First-principles data

polar orthorhombic HfO2 (space group 29) with cation-site Ca at 3.12% and compensating O vacancies on 1.56% of the O sublattice, (001) layer strained biaxially by -3%, random alloy modelled by a single Hf31CaO63 SQS, no domain walls, long axis as 1 and polarization direction as 3, fluorite taken as the nonpolar reference by LDA (remark: not checked against measurements) → elastic tensor component C11 485 GPa, elastic tensor component C22 402 GPa, elastic tensor component C33 447 GPa, elastic tensor component C23 168 GPa, elastic tensor component C13 170 GPa, elastic tensor component C12 235 GPa